Compound, System, Theory, Remark, Result
amorphous InGaZnO₄ with a low mass density of 5.53 g cm⁻³, "Zn atom (bonded to 4 O; 3.43 Å from the defect) at an O vacancy holding one H (charge +1; as H on metal; the missing O was bonded to 1 Ga and 3 Zn; nearest metals Ga at 1.9 Å, Zn at 2.1 Å, Zn at 2.7 Å, Zn at 3.3 Å and Zn at 3.4 Å)", DFT (r2SCAN), "not checked against measurements; a learned potential made the glass; without the cell's charged background, about 0.2 eV higher per unit of positive charge; with the core hole its sign may differ", "initial-state Zn 1s core-level shift (CLS) from the mean Zn binding energy in the defect-free film -0.06 eV; Zn 1s binding energy shift without final-state effects, relative to the same atom in the absence of the defect -0.03 eV"
gaseous CF3CH2OCF2CHF2, "name: 1,1,2,2-tetrafluoroethyl 2,2,2-trifluoroethyl ether", ωB97X-D3(BJ), -, Hirshfeld (stockholder) charge of each F atom -0.09 e; lowest Hirshfeld charge on any C atom not bonded to H 0.21 e; maximum Hirshfeld charge q of an individual C atom lacking a bond to H 0.23 e; CH₂ group charge (Hirshfeld) 0.13 e; Hirshfeld charge of the oxygen atom -0.15 e; CH group charge (Hirshfeld) 0.20 e
gaseous IrF6, name: iridium hexafluoride, ωB97M-V//ωB97X-D3(BJ), "not checked against measurements; includes a large, rough spin-orbit shift", adiabatic electron affinity 6.02 eV
hydroxylated monoclinic ZrO₂(1̄11) with 4.5 bridging OH nm⁻², "reaction Ru(tmm)(CO)3 → Ru(tmm)(CO)2* + CO (Ru(tmm)(CO)3 = tricarbonyl(trimethylenemethane)ruthenium) at a full inhibitor layer of 3-hexyne (bound by hexyne + H* → C6H11*; 3.0 per nm²), less one molecule per cell,, 1.33 nm² cell", r2SCAN+rVV10, an unconfirmed saddle; the reference layer relaxed to a lower form, Bader partial charge on the reacting O atom in the transition-state structure -1.28 e; Bader partial charge on the reacting Ru atom in the transition-state structure 0.88 e; Bader partial charge on the reacting C atom in the transition-state structure 1.14 e
gaseous RhF2(OH)⁺, cation of: difluoro(hydroxo)rhodium, ωB97M-V//ωB97X-D3(BJ), a ground state's spin is unsure, spin degeneracy of the electronic ground state 2
O-vacancy defect in a-In-Ga-Zn-O of metal composition In:Ga:Zn = 1:3:2 (atomic), 168-atom sample no. 4, r2SCAN + transition-state theory, a learned potential made the glass; not checked against measurements; corrected for the glass's own relaxation, "activation energy of the defect diffusion coefficient, charge +2, 100–400 °C 1.32 eV; common logarithm of the pre-exponential diffusion constant D₀ in cm² s⁻¹, charge state +2, 100 to 400 °C -1.2"
an isolated pair of neutral K and Cu atoms, "lowest electronic state found, the interaction energy over the bare nuclei's repulsion", scalar-relativistic r2SCAN, not checked against measurements, Coulomb screening factor for atoms 1.1 Å apart 0.00631; Coulomb screening factor for atoms 1.2 Å apart 0.00437; Coulomb screening factor for atoms 1.3 Å apart 0.00298; Coulomb screening factor for atoms 1.4 Å apart 0.00200; Coulomb screening factor for atoms 1.5 Å apart 0.00132; Coulomb screening factor for atoms 1.6 Å apart 0.000846
reaction [Sb(C₃H₂O₄)(OH)(H₂O)] + H₂O ⇌ [Sb(C₃H₂O₄)(OH)₂(H₂O)]⁻ + H⁺ in aqueous solution, "ligand, in any protonation state: malonate", DLPNO-CCSD(T)/CBS//B3LYP-D4 plus ωB97M-V/SMD solvation with no outer waters and a literature proton hydration energy, the same calculation in ωB97M-V/SMD missed its lab check; the method's mean absolute error on like measurements is 4.4 log units, acidity constant pK_a at 25 °C 7.8